DFT results

| compound | theory | remark | result |
|---|---|---|---|
| lone Bi adatom at a square-microfaceted A step on Al(111) | DFT-PBEsol | the same calculation in r2SCAN+rVV10 missed its lab check on barriers | hopping activation energy on the upper side of the step, on the terrace 0.160 eV; step-edge diffusion barrier (hopping along the step's foot) 0.320 eV; step-descent barrier by hopping, from the upper step edge 0.454 eV; Schwoebel barrier for hopping over the step edge (descent saddle less terrace saddle) 0.279 eV; step-edge exchange barrier for downward transport, referenced to the adatom at the upper edge 0.369 eV; Ehrlich–Schwoebel barrier for exchange (step-descent saddle energy minus terrace saddle energy) 0.193 eV |
| stepped V(110) surface with a single Sn adatom at a close-packed step | RPBE | the same calculation in r2SCAN+rVV10 missed its lab check on barriers | hopping activation energy on the upper side of the step, on the terrace 0.076 eV; step-edge diffusion barrier (hopping along the step's foot) 0.207 eV; step-descent barrier by hopping, from the upper step edge 0.911 eV; Schwoebel barrier for hopping over the step edge (descent saddle less terrace saddle) 0.854 eV; step-edge exchange barrier for downward transport, referenced to the adatom at the upper edge 0.271 eV; Ehrlich–Schwoebel barrier for exchange (step-descent saddle energy minus terrace saddle energy) 0.213 eV |
| stepped Pt(100) surface with a single Mn adatom at a close-packed step | r2SCAN+rVV10 | this method missed its lab check on barriers | hopping activation energy on the upper side of the step, on the terrace 0.887 eV; step-edge diffusion barrier (hopping along the step's foot) 0.572 eV; step-descent barrier by hopping, from the upper step edge 0.984 eV; Schwoebel barrier for hopping over the step edge (descent saddle less terrace saddle) 0.264 eV; step-edge exchange barrier for downward transport, referenced to the adatom at the upper edge 0.893 eV; Ehrlich–Schwoebel barrier for exchange (step-descent saddle energy minus terrace saddle energy) 0.173 eV |
| isolated Ru(ads) at step B (triangular microfacet) of Pd(111) | DFT-PBEsol | the same calculation in r2SCAN+rVV10 missed its lab check on barriers; the adatom is metastable, as it's lower once it enters or rearranges the surface | hopping activation energy on the upper side of the step, on the terrace 0.082 eV; step-edge diffusion barrier (hopping along the step's foot) 0.591 eV; step-descent barrier by hopping, from the upper step edge 0.724 eV; Schwoebel barrier for hopping over the step edge (descent saddle less terrace saddle) 0.792 eV; step-edge exchange barrier for downward transport, referenced to the adatom at the upper edge 0.000 eV; Ehrlich–Schwoebel barrier for exchange (step-descent saddle energy minus terrace saddle energy) 0.067 eV |
| isolated Pt(ads) at step B (triangular microfacet) of Au(111) | r2SCAN+rVV10 | this method missed its lab check on barriers; the adatom is metastable, as it's lower once it enters or rearranges the surface | hopping activation energy on the upper side of the step, on the terrace 0.121 eV; step-edge diffusion barrier (hopping along the step's foot) 0.641 eV; step-descent barrier by hopping, from the upper step edge 0.785 eV; Schwoebel barrier for hopping over the step edge (descent saddle less terrace saddle) 0.439 eV; step-edge exchange barrier for downward transport, referenced to the adatom at the upper edge 0.179 eV; Ehrlich–Schwoebel barrier for exchange (step-descent saddle energy minus terrace saddle energy) -0.166 eV |
| a single Ag adatom at an A step (with a square microfacet) of Ir(111) | r2SCAN+rVV10 | this method missed its lab check on barriers | hopping activation energy on the upper side of the step, on the terrace 0.117 eV; step-edge diffusion barrier (hopping along the step's foot) 0.375 eV; step-descent barrier by hopping, from the upper step edge 0.196 eV; Schwoebel barrier for hopping over the step edge (descent saddle less terrace saddle) 0.096 eV |
| lone Al adatom at a square-microfaceted A step on Zr(0001) | r2SCAN+rVV10 | this method missed its lab check on barriers; the slab's magnetism may be an artefact | hopping activation energy on the upper side of the step, on the terrace 0.162 eV; step-edge diffusion barrier (hopping along the step's foot) 0.475 eV; step-descent barrier by hopping, from the upper step edge 1.229 eV; Schwoebel barrier for hopping over the step edge (descent saddle less terrace saddle) 0.932 eV; step-edge exchange barrier for downward transport, referenced to the adatom at the upper edge 0.234 eV; Ehrlich–Schwoebel barrier for exchange (step-descent saddle energy minus terrace saddle energy) -0.063 eV |
| lone W adatom at a square-microfaceted A step on Os(0001) | r2SCAN+rVV10 | this method missed its lab check on barriers | hopping activation energy on the upper side of the step, on the terrace 0.750 eV; step-edge diffusion barrier (hopping along the step's foot) 1.567 eV; step-descent barrier by hopping, from the upper step edge 1.291 eV; Schwoebel barrier for hopping over the step edge (descent saddle less terrace saddle) 0.531 eV; step-edge exchange barrier for downward transport, referenced to the adatom at the upper edge 1.007 eV; Ehrlich–Schwoebel barrier for exchange (step-descent saddle energy minus terrace saddle energy) 0.247 eV |
| lone Zn adatom at a square-microfaceted A step on Hf(0001) | RPBE | the same calculation in r2SCAN+rVV10 missed its lab check on barriers; the slab's magnetism may be an artefact | hopping activation energy on the upper side of the step, on the terrace 0.132 eV; step-edge diffusion barrier (hopping along the step's foot) 0.358 eV; step-descent barrier by hopping, from the upper step edge 0.441 eV; Schwoebel barrier for hopping over the step edge (descent saddle less terrace saddle) 0.430 eV; step-edge exchange barrier for downward transport, referenced to the adatom at the upper edge 0.885 eV; Ehrlich–Schwoebel barrier for exchange (step-descent saddle energy minus terrace saddle energy) 0.874 eV |
| a single Zn adatom at a close-packed step of Cu(100) | RPBE | the same calculation in r2SCAN+rVV10 missed its lab check on barriers | hopping activation energy on the upper side of the step, on the terrace 0.264 eV; step-edge diffusion barrier (hopping along the step's foot) 0.226 eV; step-descent barrier by hopping, from the upper step edge 0.277 eV; Schwoebel barrier for hopping over the step edge (descent saddle less terrace saddle) 0.079 eV; step-edge exchange barrier for downward transport, referenced to the adatom at the upper edge 0.533 eV; Ehrlich–Schwoebel barrier for exchange (step-descent saddle energy minus terrace saddle energy) 0.335 eV |
| lone Ag adatom at a square-microfaceted A step on Re(0001) | DFT-PBEsol | the same calculation in r2SCAN+rVV10 missed its lab check on barriers | hopping activation energy on the upper side of the step, on the terrace 0.116 eV; step-edge diffusion barrier (hopping along the step's foot) 0.391 eV; step-descent barrier by hopping, from the upper step edge 0.303 eV; Schwoebel barrier for hopping over the step edge (descent saddle less terrace saddle) 0.218 eV |
| isolated Pd(ads) at step B (triangular microfacet) of Rh(111) | RPBE | the same calculation in r2SCAN+rVV10 missed its lab check on barriers | hopping activation energy on the upper side of the step, on the terrace 0.125 eV; step-edge diffusion barrier (hopping along the step's foot) 0.505 eV; step-descent barrier by hopping, from the upper step edge 0.484 eV; Schwoebel barrier for hopping over the step edge (descent saddle less terrace saddle) 0.377 eV; step-edge exchange barrier for downward transport, referenced to the adatom at the upper edge 0.634 eV; Ehrlich–Schwoebel barrier for exchange (step-descent saddle energy minus terrace saddle energy) 0.528 eV |